Computed values

compound; symmetry; system; functional; result
Mg3Be4Te7; P3m1; -; DFT-r2SCAN; volume 24.9 Å³/atom
Zn3Se2S; Cmc21; Li on Zn's site; r2SCAN+rVV10, against HSE06's band edges; "defect's deepest level, from the nearer band edge 0.19 eV; dopant acceptor level above the valence-band top 0.19 eV"
Ba2Sr4Y3W6N18; I4/mmm; -; DFT-r2SCAN; volume 14.5 Å³/atom
MgBeF4; I41/a; -; DFT-r2SCAN; bulk modulus 100 GPa
bixbyite Ga2O3; -; -; DFT-HSE06; net magnetic moment 0.00 μB/atom
Mo2TcGe3Si3; Cmme; -; DFT-r2SCAN; "density 7.36 g/cm³; energy above competing phases 49 meV/atom; cohesive energy 5.09 eV/atom; states at Fermi level 0.26 per eV per atom"
SrCa3Mn8O16; P2_1/m; -; r2SCAN+U; bulk modulus 114 GPa
D03 TaW3; -; -; r2SCAN+rVV10; net magnetic moment 0.00 μB/atom
Mg38GeO40; P2/m; -; DFT-r2SCAN; "shear modulus 129 GPa; Young's modulus 306 GPa"
Rb2Sn2O3; R-3m; -; r2SCAN+rVV10; net magnetic moment 0.00 μB/atom
Ca4InO; Cmcm; -; rev-vdW-DF2; volume 25.1 Å³/atom
NiMn2O4; P4122; -; r2SCAN+U; formation energy -1.81 eV/atom